the aqueous cleavage of the Si-Si bond of SiH3-SiH3 (a cluster model of silicon) by HF2⁻, 4 further explicit waters, etchant at 1 mol/L, associative path | DLPNO-CCSD(T)/CBS//B3LYP-D4 plus ωB97M-V/SMD solvation (remark: this method missed its lab check) | G_rel of the reactant complex (RC) at 25 °C, with the infinitely separated reactants set to zero 29.6 kJ mol⁻¹ | free energy of the Si–F bond-forming transition state TS1 relative to the isolated reactants at 25 °C 82.3 kJ mol⁻¹ | ΔG(INT1, adduct) at 25 °C relative to separated reactants 71.0 kJ mol⁻¹ | relative free energy of the bond-cleaved second intermediate bearing a new group on its center (25 °C, sum of isolated reactants set to zero) 98.5 kJ mol⁻¹ | ΔG‡ of TS3 (step with 2 H transfers) with respect to the separated reactants at 25 °C 110.6 kJ mol⁻¹ | G_rel of the product complex (25 °C, reference: infinitely separated reactants) -71.2 kJ mol⁻¹
InSb:Se (F-43m, N_Se = 9.0×10²⁰ cm⁻³, 6.25% of Sb sites), non-SOC calculation, ordered array of charge-neutral dopants, undoped r2SCAN+rVV10 cell parameters | TASK on r²SCAN geometries (remark: the same calculation in HSE06 missed its lab check; the sampled k-points may miss some valleys) | absorption-edge upshift ΔE (undoped host + jellium, same electron concentration n) 1.194 eV | m*_opt (undoped host + jellium, same electron concentration) 0.213 m_0 | unscreened ħω_p (undoped host, same electron count, jellium background) 2.41 eV
decomposition of surface-bound MoO2F2 to surface-bound MoOF2 and O on Mo(110) with 10.7 coadsorbed NH per nm², lateral cell area: 1.12 nm² | harmonic transition-state theory on rev-vdW-DF2 (remark: this method missed its lab check on clean surfaces' barriers; the barrier may be too high, as the path starts above the reactants' lowest state; the saddle has no imaginary mode on a rigid slab; the layer rearranges into a higher form than its reference, and a lower one may exist; the saddle is mainly another motion than the bond's breaking; may be too fast, as any rise to the separated fragments isn't counted) | common logarithm of the reaction probability per surface collision from the gas phase at 300 °C, layer blocking not included 0.0
O-site N with added H close to the a-HfO2/a-In2O3 interface, z = 0.6 Å into amorphous In2O3, with z = 0 at interface 1 | HISS (remark: one site in one model; includes a wider rearrangement of the stack; the passivant doesn't stay bonded at the defect; its depth differs with its charge; not checked against measurements) | detachment energy of hydrogen as a free atom, with the charge state staying at +1 4.17 eV
an O vacancy near the interface of Al2O3 on In0.5Ga0.5As(110), 0.8 Å into the amorphous Al2O3 from interface 2, the lower (110) face of In0.5Ga0.5As against Al2O3, at a site bonded to 2 Al + 1 Ga | HSE06 (remark: one site in one model; one charge is only metastable; includes a wider rearrangement of the stack; this method missed its lab check; includes rebonding) | total mass-weighted displacement, 0/-1 4.8 amu^½ Å
TaSi2 in P6222, interstitial Sn | r²SCAN (remark: not checked against measurements; it pushes an atom of Si off its site) | dissolution energy of Sn, referenced to bulk Sn 5.63 eV
the reaction Ru(CH2CHCHCH2)(PhEt)* + O* → Ru(PhEt)* + CH2CHCHCH2O* on Ru(10-15) precovered with 5.9 O per nm², 1.69 nm² cell, PhEt: ethylbenzene | RPBE//rev-vdW-DF2 (remark: the layer rearranges into a higher form than its reference, and a lower one may exist; the search may have missed a lower arrangement of the layer; only an estimate, as no saddle converged) | energy barrier measured from the isolated adsorbed reactants 0.40 eV
h-boron nitride in P6_3/mmc, B-site Al (AlB), at the measured lattice, charge -1, spin 1/2, about Cs symmetry, nucleus: B with 3 N at 1.44 to 1.45 Å, 2.53 Å from the atom with the most spin, mean of 2 alike | PBEsol on HSE06 geometries (remark: this charge is never the stable one) | isotropic ¹¹B hyperfine coupling constant -0.35 MHz | b(¹¹B) (A∥ = a + 2b) 1.71 MHz | CQ(¹¹B) 3.33 MHz | local spin population from Voronoi analysis 0.027 electrons
amorphous In-Ga-O with In:Ga = 1:1, O atom (bonded to 3 In; 2.55 Å from the defect) at an O vacancy holding one H (charge -1; as H on metal; the missing O was bonded to 1 In and 2 Ga; nearest metals Ga at 1.6 Å, Ga at 1.6 Å, In at 2.3 Å, In at 3.4 Å and Ga at 3.6 Å) | r²SCAN (remark: such values missed their lab check; a learned potential made the glass; metals trap two of the electrons, and in HSE06 such forms are almost never as stable as charge +1) | C_Q (e²qQ/h) of ¹⁷O 3.53 MHz | EFG asymmetry parameter η 0.68
near-interface H-decorated C_Si defect in the polar-face SiO2/4H-SiC stack, 3.8 Å from the SiO2/4H-SiC(000-1) C-face interface (interface 2), on the 4H-SiC side | HSE06 (remark: one site in one model; its depth differs with its charge; the passivant doesn't stay bonded at the defect; not checked against measurements) | detachment energy of hydrogen as a free atom, with the charge state staying at +1 3.61 eV
disilicon dinitride oxide (Si2N2O), PKA on the N sublattice, Si2N2O-type structure (a > b > c), 3 Si neighbours, 200 atoms, 0 K, knock-on launched ≈3° from [100], 59° off the nearest bonded-neighbour direction, 1.1 Å impact parameter with the O atom 2.5 Å ahead, single 18.8 eV recoil | r²SCAN molecular dynamics | PKA displacement magnitude Δr(t = 2.8 fs) 0.44 angstrom | PKA displacement magnitude Δr(t = 3.5 fs) 0.55 angstrom | PKA displacement magnitude Δr(t = 5.65 fs) 0.86 angstrom | PKA displacement magnitude Δr(t = 7.96 fs) 1.16 angstrom | PKA displacement magnitude Δr(t = 12.26 fs) 1.65 angstrom | PKA displacement magnitude Δr(t = 17.54 fs) 2.12 angstrom
amorphous In-Ga-Zn-O (In:Ga:Zn = 5:1:6), Zn atom (bonded to 4 O; to 5 O without the defect; 2.53 Å from the defect) at an O vacancy (charge +2; the missing O was bonded to 4 Zn; nearest metals Zn at 2.5 Å, Zn at 2.6 Å, Zn at 2.6 Å, Zn at 2.9 Å and Zn at 3.0 Å) | r²SCAN (remark: such values missed their lab check; a learned potential made the glass) | ⁶⁷Zn NMR quadrupolar coupling parameter C_Q 43.5 MHz | EFG asymmetry parameter η 0.07
RhCl(PF3)2* dissociation into RhCl(PF3)* and PF3* on Rh(100) | harmonic transition-state theory on optB88-vdW//rev-vdW-DF2 (remark: the same calculation in rev-vdW-DF2 missed its lab check on barriers; a bond is so stretched that an adsorbate may be little more than its pieces; it probably has a faster way to split) | log10(kf/s⁻¹) at 200 °C 11.4 | log10(kf/s⁻¹) at 300 °C 11.5 | log10(kf/s⁻¹) at 400 °C 11.6
amorphous In-Zn-O with In:Zn = 5:1, In atom (bonded to 5 O; to 6 O without the defect; 1.88 Å from the defect) at an O vacancy (charge 0; the missing O was bonded to 3 In; nearest metals In at 1.8 Å, In at 1.9 Å, In at 2.2 Å, Zn at 3.4 Å and Zn at 3.5 Å) | r²SCAN (remark: such values missed their lab check, which had only other elements; a learned potential made the glass; it may ionize in a larger cell; includes a lasting rearrangement of the glass) | ¹¹⁵In nuclear quadrupole coupling constant (C_Q) -118 MHz | EFG asymmetry parameter η 0.44
magnesium monoxide (MgO), Mg-site Pt (PtMg), charge 0, spin 1, about Oh symmetry, nucleus: Mg with 6 O at 2.10 to 2.12 Å, 2.99 Å from the atom with the most spin, mean of 12 alike | HSE06 | e²qQ/h for ²⁵Mg 1.74 MHz | EFG asymmetry parameter η 0.20 | local spin population from Voronoi analysis -0.003 electrons
bare (-111) surface of monoclinic HfO2, Cl atom (bonded to 2 Hf of the surface) of the adsorbed product of the step SiCl4 → SiCl3* + Cl*, surface coverage 0.76 nm⁻² | r²SCAN ΔSCF on r²SCAN+rVV10 geometries (remark: not checked against measurements; the product may have lower forms) | ΔBE(Cl 2p3/2) vs. Cl bonded to Si in SiCl4(g) -3.30 eV | Cl 2p3/2 BE shift, initial-state part (reference: Cl bonded to Si in gas-phase SiCl4) -1.61 eV | electronic relaxation part of the chlorine 2p3/2 XPS shift, referenced to Cl attached to Si in SiCl4 vapour -1.69 eV